{"formula": "4H-silicon carbide", "case": "B_C-V_C associate, C(k) and C(k) sites, total magnetization 1 μ_B (q = 0) and 0 μ_B (q = -1)", "xc": "DD-r2SCAN", "remark": "a lower electronic state was found; such values missed their lab check", "vertical optical emission energy, conduction band to defect, charge 0 before capture [eV]": 0.57, "vertical photoionization energy for electron emission from charge state -1 [eV]": 2.01, "Eem for hole capture at q = -1 (vertical, if radiative) [eV]": 1.50, "Franck-Condon photoionization energy for hole release from charge 0 [eV]": 2.93}
{"formula": "ordered Hf0.5Zr0.5O2", "sg": "Pc, no. 7", "case": "Al_Zr, total spin moment of 1 μB in the 0 charge state and 0 μB in the -1 charge state", "xc": "DFT (r2SCAN)", "remark": "the same atoms are lower as another defect; such energies were too low in their lab check", "vertical optical emission energy, conduction band to defect, charge 0 before capture [eV]": 2.79}
{"formula": "diamond cubic silicon", "case": "Al_Si-C_i associate, overall spin moment 1 μB when the defect charge is 0, 0 μB when it is -1, metastable arrangement when it is 0", "xc": "DFT (r2SCAN)", "remark": "such energies were too low in their lab check", "vertical optical emission energy, conduction band to defect, charge 0 before capture [eV]": 0.25, "vertical photoionization energy for electron emission from charge state -1 [eV]": 0.42, "Eem for hole capture at q = -1 (vertical, if radiative) [eV]": 0.36, "Franck-Condon photoionization energy for hole release from charge 0 [eV]": 0.52}
{"formula": "m-zirconia", "case": "Ti_Zr, total spin moment of 0 μB in the 0 charge state and 1 μB in the -1 charge state", "xc": "hybrid DFT (HSE06)", "remark": "the host also self-traps holes; such energies were too low in their lab check", "Eem for hole capture at q = -1 (vertical, if radiative) [eV]": 2.71, "Franck-Condon photoionization energy for hole release from charge 0 [eV]": 4.79}
{"formula": "monoclinic hafnium oxide", "case": "F_O-Ti_Hf associate, on O bonded to 3 Hf at 2.08 Å on average, magnetization 0 μB per cell at charge +1 and 1 μB per cell at charge 0, not the lowest-energy form at charge 0", "xc": "hybrid DFT (HSE06)", "remark": "such energies were too low in their lab check", "vertical optical emission energy, conduction band to defect, charge +1 before capture [eV]": 1.25, "vertical photoionization energy for electron emission from charge state 0 [eV]": 3.44}
{"formula": "bixbyite indium oxide", "sg": "Ia-3, no. 206", "case": "Se_O, total spin moment of 1 μB in the +1 charge state and 0 μB in the 0 charge state", "xc": "HISS", "remark": "one charge is never the lowest (negative U); the host also self-traps holes; such values missed their lab check", "Eem for hole capture at q = 0 (vertical, if radiative) [eV]": 0.70, "Franck-Condon photoionization energy for hole release from charge +1 [eV]": 3.23}
{"formula": "cubic Y2O3", "sg": "Ia-3", "case": "Fe on Y's site, on the Y site with 6 O neighbours at a mean 2.28 Å, net spin 3 μB at charge +2 and 4 μB at charge +1", "xc": "HISS", "remark": "such values missed their lab check", "vertical optical emission energy, conduction band to defect, charge +2 before capture [eV]": 4.32}
{"formula": "zinc blende gallium phosphide", "sg": "F-43m, no. 216", "case": "Ir_Ga, total spin moment of 0 μB in the +2 charge state and 1 μB in the +1 charge state", "xc": "DFT (r2SCAN)", "remark": "such energies were too low in their lab check", "vertical optical emission energy, conduction band to defect, charge +2 before capture [eV]": 1.60, "Franck-Condon photoionization energy for hole release from charge +2 [eV]": 0.25}
{"formula": "C", "sg": "Fd-3m", "case": "Cr on C's site, net spin 2 μB at charge 0 and 1 μB at charge -1", "xc": "DFT (r2SCAN)", "remark": "such energies were too low in their lab check", "vertical optical emission energy, conduction band to defect, charge 0 before capture [eV]": 0.69, "vertical photoionization energy for electron emission from charge state -1 [eV]": 0.75, "Eem for hole capture at q = -1 (vertical, if radiative) [eV]": 3.61, "Franck-Condon photoionization energy for hole release from charge 0 [eV]": 3.67}
{"formula": "wurtzite GaN", "sg": "P63mc", "case": "Be on Ga's site next to Mg on Ga's site, net spin 1 μB at charge -1 and 0 μB at charge -2", "xc": "HISS", "remark": "the pair isn't bound at some charges; such values missed their lab check", "vertical optical emission energy, conduction band to defect, charge -1 before capture [eV]": 1.86, "vertical photoionization energy for electron emission from charge state -2 [eV]": 3.50, "Eem for hole capture at q = -2 (vertical, if radiative) [eV]": 0.56, "Franck-Condon photoionization energy for hole release from charge -1 [eV]": 2.20}
{"formula": "wurtzite aluminum nitride", "sg": "P63mc, no. 186", "case": "C_N-V_Al associate, overall spin moment 0 μB when the defect charge is 0, 1 μB when it is -1, metastable arrangement when it is 0", "xc": "HISS", "remark": "one charge is never the lowest (negative U); the same atoms are lower as another defect; a lower electronic state was found; such values missed their lab check", "vertical optical emission energy, conduction band to defect, charge 0 before capture [eV]": 5.60, "Franck-Condon photoionization energy for hole release from charge 0 [eV]": 1.02}
{"formula": "BN", "sg": "F-43m", "case": "interstitial B, net spin 1 μB at charge +2 and 0 μB at charge +1", "xc": "HISS", "remark": "one charge is never the lowest (negative U); such values missed their lab check", "vertical optical emission energy, conduction band to defect, charge +2 before capture [eV]": 2.10, "vertical photoionization energy for electron emission from charge state +1 [eV]": 6.46, "Eem for hole capture at q = +1 (vertical, if radiative) [eV]": 0.19, "Franck-Condon photoionization energy for hole release from charge +2 [eV]": 4.56}
{"formula": "β-gallium oxide", "case": "F_O-V_Ga associate, CN(Ga site) = 4 O at 1.84 Å on average, CN(O site) = 3 Ga at 1.91 Å on average, total moment 3 μ_B in the +1 charge state and 2 μ_B in the 0 charge state, using the metastable structure of the +1 charge state", "xc": "DFT (r2SCAN)", "remark": "one charge would lose its carrier to a band; such energies were too low in their lab check", "vertical optical emission energy, conduction band to defect, charge +1 before capture [eV]": 2.39}